Calculated properties

crystal & symmetry & method & result \\
\hline
Ba$_3$SrIn$_4$N$_4$ & I4mm & r²SCAN+SOC & density of states within about 0.4 eV of the Fermi level 0.207 states/eV per atom; energy of mixing from SrInN and BaInN in the P4/nmm structure 14.30 meV/atom \\
MgZn2Se3 & Imm2 & PBEsol & bulk modulus 58 GPa \\
TiPdNiGa & F-43m & PBEsol & lowest optical phonon at the zone centre (negative if imaginary) 88.46 cm⁻¹ \\
PdCuIn$_4$ & I422 & PET-OMat-S (machine-learned potential) & elastic constant C44 9.06 GPa; Poisson's ratio (Hill average) 0.407; longitudinal speed of sound in a polycrystal 3.140 km/s; transverse speed of sound in a polycrystal 1.244 km/s; elastic Debye temperature 153.1 K \\